Calculated properties

compound & space group & system & functional & remark & result \\
\hline
Ru3Co2Ni & P3m1 & - & DFT (PBEsol) & - & polycrystalline transverse sound velocity 3.631 km/s; Debye temperature from elastic constants 524.5 K \\
Au$_{2}$Ga$_{2}$Zn & P6$_{3}$/mmc & - & rMS-RPBEl & - & density of states N(E) averaged over approximately E$_{F}$ ± 0.4 eV 0.351 states/eV per atom \\
Al$_{3}$As$_{2}$In$_{5}$Sb$_{6}$ & Pm & Se-on-Sb substitution (site 1 of 6), 1/12 substitution & HSE06 hybrid DFT & - & calculated widest band gap in the vicinity of the Fermi level 0.285 eV; calculated occupied-unoccupied gap 0.000 eV \\
MoS$_{8}$WZr$_{2}$ & Pm & - & HSE06+D3(BJ) & doubtful: the average over energy may be far from the value at the Fermi level itself, and can even change the other way & density of states N(E) averaged over approximately E$_{F}$ ± 0.4 eV 0.338 states/eV per atom \\